Computed values

1. TiCoGa4Ge in P4/mmm: PBE crystal density 6.91 g cm⁻³, decomposition energy ΔEd (compound minus competing phases) 96 meV per atom, cohesive energy Ec 3.75 eV atom⁻¹, DOS at the Fermi level 0.47 per eV per atom
2. U2Co3Ge in P63/mmc: r²SCAN crystal density 13.81 g cm⁻³, decomposition energy ΔEd (compound minus competing phases) -17 meV per atom, cohesive energy Ec 5.10 eV atom⁻¹, DOS at the Fermi level 0.97 per eV per atom